| Crystal | Symmetry | Method | Result |
|---|---|---|---|
| calcium manganese nickel phosphide (CaMnNiP2) | I-4m2 | MACE-MPA-0 (machine-learned potential) | Voigt–Reuss–Hill shear modulus 60.57 GPa; E_VRH 146.9 GPa; C11 205.4 GPa; C12 34.00 GPa; C13 59.43 GPa; C33 91.59 GPa |
| Y2Cr2CoAl | C2/m | PET-OMat-S (machine-learned potential) | Voigt–Reuss–Hill shear modulus 38.48 GPa; E_VRH 97.03 GPa; highest phonon frequency at q = 0 for the cell used in the calculation 310.8 cm⁻¹; Hill-averaged Poisson ratio 0.261; longitudinal sound speed in the polycrystalline material 4.575 km/s; shear sound speed (polycrystalline) 2.603 km/s |
| V-Fe-Ga compound VFeGa | I4mm | MACE-MPA-0 (machine-learned potential) | Voigt–Reuss–Hill shear modulus 64.80 GPa; E_VRH 168.1 GPa; C11 170.0 GPa; C12 110.2 GPa; C13 119.0 GPa; C33 225.0 GPa |
| Ti2Co2NiSi4 | P-3m1 | PET-OMat-S (machine-learned potential) | Voigt–Reuss–Hill shear modulus 63.31 GPa; E_VRH 166.8 GPa; C11 232.4 GPa; C12 128.6 GPa; C13 100.6 GPa; C33 249.1 GPa |
| Al2Ga6AsSb7 | Cm | MACE-MPA-0 (machine-learned potential) | Voigt–Reuss–Hill shear modulus 26.50 GPa; E_VRH 67.78 GPa; Hill-averaged Poisson ratio 0.279; Vickers hardness (empirical model) 4.002 GPa |
| calcium lanthanum selenide (Ca4LaSe5) | I4/mmm | PET-OMat-S (machine-learned potential) | Voigt–Reuss–Hill shear modulus 32.40 GPa; E_VRH 80.42 GPa; C11 93.75 GPa; C12 44.53 GPa; C13 19.24 GPa; C33 112.7 GPa |
| cesium rhodium oxide (Cs4RhO4) | C2/m | SevenNet-l3i5 (machine-learned potential) | Voigt–Reuss–Hill shear modulus 10.11 GPa; E_VRH 26.76 GPa; Hill-averaged Poisson ratio 0.324; longitudinal sound speed in the polycrystalline material 2.768 km/s; shear sound speed (polycrystalline) 1.413 km/s; Debye temperature from elastic constants 160.2 K |
| Ta3S5 | P1 | MACE-MPA-0 (machine-learned potential) | Voigt–Reuss–Hill shear modulus 51.74 GPa; E_VRH 128.4 GPa; Hill-averaged Poisson ratio 0.240 |
| Co-Ni-Pt-Pd compound Co2Ni7PtPd2 | I4mm | PET-OMat-S (machine-learned potential) | Voigt–Reuss–Hill shear modulus 83.88 GPa; E_VRH 219.4 GPa; highest phonon frequency at q = 0 for the cell used in the calculation 265.6 cm⁻¹; Hill-averaged Poisson ratio 0.308; longitudinal sound speed in the polycrystalline material 5.301 km/s; shear sound speed (polycrystalline) 2.792 km/s |
| Ag-Au compound Ag5Au3 | Pmm2 | EAM (force field) | Voigt–Reuss–Hill shear modulus 31.71 GPa; E_VRH 87.11 GPa; highest phonon frequency at q = 0 for the cell used in the calculation 169.3 cm⁻¹; Hill-averaged Poisson ratio 0.374; longitudinal sound speed in the polycrystalline material 3.367 km/s; shear sound speed (polycrystalline) 1.512 km/s |
| Mg-Rh-Sn compound Mg5Rh6Sn | Cmmm | MACE-MPA-0 (machine-learned potential) | Voigt–Reuss–Hill shear modulus 65.01 GPa; E_VRH 164.7 GPa; Hill-averaged Poisson ratio 0.267; longitudinal sound speed in the polycrystalline material 5.171 km/s; shear sound speed (polycrystalline) 2.917 km/s; Debye temperature from elastic constants 387.2 K |
| ZrPtPd4 | F-43m | SevenNet-l3i5 (machine-learned potential) | Voigt–Reuss–Hill shear modulus 54.09 GPa; E_VRH 147.7 GPa; C11 244.9 GPa; C12 152.3 GPa; C44 60.02 GPa; highest phonon frequency at q = 0 for the cell used in the calculation 320.5 cm⁻¹ |
| Pt-Pd compound Pt7Pd2 | P-31m | PET-OMat-S (machine-learned potential) | Voigt–Reuss–Hill shear modulus 40.42 GPa; E_VRH 114.5 GPa; C11 298.0 GPa; C12 198.0 GPa; C13 186.2 GPa; C33 306.5 GPa |
| Mg-Pt-Ni-Pd compound MgPt4Ni3Pd | Fmm2 | EAM (force field) | Voigt–Reuss–Hill shear modulus 55.07 GPa; E_VRH 150.7 GPa; highest phonon frequency at q = 0 for the cell used in the calculation 414.9 cm⁻¹; energy relative to the composition-weighted average of MgPt4Pd4 and MgPt4Ni4 in their I4/mmm forms 7.361 meV per atom; Hill-averaged Poisson ratio 0.369; longitudinal sound speed in the polycrystalline material 4.309 km/s |
| Nb2TiVO8 | Imm2 | PET-OMat-S (machine-learned potential) | Voigt–Reuss–Hill shear modulus 79.68 GPa; E_VRH 206.5 GPa; Hill-averaged Poisson ratio 0.296; longitudinal sound speed in the polycrystalline material 7.525 km/s; shear sound speed (polycrystalline) 4.050 km/s; Debye temperature from elastic constants 592.1 K |
| hafnium indium antimonide (Hf6In5Sb) | Cmmm | PET-OMat-S (machine-learned potential) | Voigt–Reuss–Hill shear modulus 39.07 GPa; E_VRH 103.2 GPa; Hill-averaged Poisson ratio 0.321; longitudinal sound speed in the polycrystalline material 3.635 km/s; shear sound speed (polycrystalline) 1.867 km/s; Debye temperature from elastic constants 222.8 K |
| RhKSeS | C2/m | HSE06 hybrid DFT | Voigt–Reuss–Hill shear modulus 35.76 GPa; E_VRH 90.61 GPa; energy relative to the composition-weighted average of KRhSe2 and KRhS2 in their P-3m1 forms 12.10 meV per atom; Hill-averaged Poisson ratio 0.267; longitudinal sound speed in the polycrystalline material 4.793 km/s; shear sound speed (polycrystalline) 2.703 km/s |
| CsCaHF2 | P4/mmm | GGA-PBEsol | Voigt–Reuss–Hill shear modulus 26.50 GPa; E_VRH 65.58 GPa; C11 104.2 GPa; C12 26.79 GPa; C13 17.40 GPa; C33 59.56 GPa |
| indium aluminum arsenide (In2AlAs3) | P-3m1 | MACE-MPA-0 (machine-learned potential) | Voigt–Reuss–Hill shear modulus 28.31 GPa; E_VRH 74.56 GPa; C11 106.3 GPa; C12 45.94 GPa; C13 52.48 GPa; C33 96.53 GPa |
| hafnium zirconium vanadium nitride (Hf2ZrVN4) | R3m | PET-MAD-S 1.6 (machine-learned potential) | Voigt–Reuss–Hill shear modulus 130.7 GPa; E_VRH 330.2 GPa; C11 389.6 GPa; C12 134.2 GPa; C13 169.2 GPa; C33 372.8 GPa |
| Li2Si3GeAs6 | P1 | PET-MAD-S 1.6 (machine-learned potential) | Voigt–Reuss–Hill shear modulus 28.15 GPa; E_VRH 71.22 GPa; highest phonon frequency at q = 0 for the cell used in the calculation 427.2 cm⁻¹; energy relative to the composition-weighted average of LiGe2As3 and LiSi2As3 in their Imm2 forms -1.383 meV per atom; Hill-averaged Poisson ratio 0.265; longitudinal sound speed in the polycrystalline material 4.743 km/s |
| W-Mo-Al compound W3Mo3Al2 | R32 | PET-MAD-S 1.6 (machine-learned potential) | Voigt–Reuss–Hill shear modulus 141.8 GPa; E_VRH 345.9 GPa; C11 386.8 GPa; C12 105.9 GPa; C13 126.0 GPa; C33 363.2 GPa |
| Sr-Ca-Zn-Ga compound Sr3Ca3Zn4Ga2 | P3m1 | MACE-MPA-0 (machine-learned potential) | Voigt–Reuss–Hill shear modulus 19.41 GPa; E_VRH 47.16 GPa; highest phonon frequency at q = 0 for the cell used in the calculation 149.9 cm⁻¹; energy relative to the composition-weighted average of Ca3Zn2Ga and Sr3Zn2Ga in their P-3m1 forms 13.83 meV per atom; Hill-averaged Poisson ratio 0.215; longitudinal sound speed in the polycrystalline material 3.685 km/s |
| nickel tantalum fluoride (NiTa2F12) | P-1 | rVV10 | Voigt–Reuss–Hill shear modulus 16.35 GPa; E_VRH 39.50 GPa; largest local magnetic moment (spin contribution) 1.719 μB; Hill-averaged Poisson ratio 0.208 |
| Mn-Fe-Ni compound Mn5Fe2Ni3 | Cmmm | SevenNet-0 (machine-learned potential) | Voigt–Reuss–Hill shear modulus 49.30 GPa; E_VRH 131.7 GPa; Hill-averaged Poisson ratio 0.335; longitudinal sound speed in the polycrystalline material 5.043 km/s; shear sound speed (polycrystalline) 2.511 km/s; Debye temperature from elastic constants 367.0 K |
| Y-Zr-Bi compound YZrBi | P4/nmm | MACE-MPA-0 (machine-learned potential) | Voigt–Reuss–Hill shear modulus 32.84 GPa; E_VRH 87.16 GPa; C11 106.6 GPa; C12 84.01 GPa; C13 58.45 GPa; C33 141.5 GPa |
| MgAsSe3 | R-3 | PET-OMAD-S+D3(BJ) (machine-learned potential) | Voigt–Reuss–Hill shear modulus 22.17 GPa; E_VRH 54.53 GPa; C11 90.67 GPa; C12 20.99 GPa; C13 16.41 GPa; C33 39.27 GPa |
| yttrium silver tin telluride (YAgSnTe3) | P2_1/m | PET-OMAD-S (machine-learned potential) | Voigt–Reuss–Hill shear modulus 18.71 GPa; E_VRH 48.69 GPa; Hill-averaged Poisson ratio 0.301; longitudinal sound speed in the polycrystalline material 3.151 km/s; shear sound speed (polycrystalline) 1.681 km/s; Debye temperature from elastic constants 181.6 K |
| Ir-Co-Al compound IrCo2Al4 | Cmmm | MACE-MPA-0 (machine-learned potential) | Voigt–Reuss–Hill shear modulus 88.17 GPa; E_VRH 224.4 GPa; Hill-averaged Poisson ratio 0.273; longitudinal sound speed in the polycrystalline material 6.266 km/s; shear sound speed (polycrystalline) 3.504 km/s; Debye temperature from elastic constants 484.0 K |
| barium tantalum niobium oxide (Ba5Ta2Nb2O15) | P3m1 | MACE-MPA-0 (machine-learned potential) | Voigt–Reuss–Hill shear modulus 54.00 GPa; E_VRH 139.7 GPa; highest phonon frequency at q = 0 for the cell used in the calculation 817.0 cm⁻¹; energy relative to the composition-weighted average of Ba5Ta4O15 and Ba5Nb4O15 in their P-3m1 forms -1.290 meV per atom; Hill-averaged Poisson ratio 0.293; longitudinal sound speed in the polycrystalline material 5.211 km/s |
| CaMgIn | Pnma | MACE-MPA-0 (machine-learned potential) | Voigt–Reuss–Hill shear modulus 16.98 GPa; E_VRH 43.35 GPa; Hill-averaged Poisson ratio 0.276; longitudinal sound speed in the polycrystalline material 3.941 km/s; shear sound speed (polycrystalline) 2.191 km/s; Debye temperature from elastic constants 239.1 K |
| Fe-Ga compound Fe7Ga3 | C2/m | PET-OMat-S (machine-learned potential) | Voigt–Reuss–Hill shear modulus 53.35 GPa; E_VRH 139.4 GPa; Hill-averaged Poisson ratio 0.307; longitudinal sound speed in the polycrystalline material 4.870 km/s; shear sound speed (polycrystalline) 2.571 km/s; Debye temperature from elastic constants 370.2 K |